Simulation summary

When NiMnSc2O6 (space group R3) is calculated with r2SCAN+U, the shear modulus G is 85 GPa and the elastic modulus (E) is 221 GPa.

When Sc4C3 (space group I-43d, cubic) is calculated with r2SCAN+rVV10, the shear modulus G is 74 GPa and the elastic modulus (E) is 185 GPa.